Simulation summary

[PW91] BAlP2 in R3m, neutral B-on-Al antisite, 28-atom cell, from the pure elements (remark: doubtful: it includes the strain energy of another functional's geometry): defect formation energy = -0.2 eV
[GGA-PBEsol] cobalt blue (CoAl2O4), neutral V_Al, vs. pure elements, 28 atoms/cell (remark: doubtful): defect formation energy = 7.4 eV